Calculated properties

Calculations on a neutral native Sb interstitial in CuEuSb (P6_3/mmc, no. 194) (24-atom cell, from the pure elements) with PBEsol yield a formation energy of 2.18 eV.

With PBEsol+DMFT, we obtain for RhAsS (Pca2_1, no. 29) a largest lasting moment of a d shell in the paramagnet of 0.035 μB and a largest instantaneous moment of a d shell of 1.178 μB.